Calculated properties

Crystal & Space group & Method & Result \\
\hline
SrSnAs$_2$O$_8$ & C2/m & HSE06 & atomic volume 14.5 Å³/atom \\
NbCoO$_4$ & C2/m & r2SCAN+U & shear modulus G 82 GPa; Young's modulus (Y) 215 GPa \\